When tetragonal CaNiN in P42/mmc, tetragonal is calculated with HSE12s, the frequency of the lowest Γ-point optical mode (negative values denote imaginary frequencies) is 119.3 cm⁻¹.